First-principles data

amorphous HfO₂ with a surface OH density of 6.7 nm⁻², C atom (bonded to 3 H and O; one of 4 alike) of intact adsorbed Ti(OMe)4, adsorption density 0.84 nm⁻²; HSE06 ΔSCF on r²SCAN+rVV10 geometries (remark: its lab check passed, but had no case like this; one small patch, and a learned potential made the glass; a bond of the surface opens); core-level C 1s binding energy (from the vacuum level of the adsorbate-free surface, calibrated to one measured line) 290.66 eV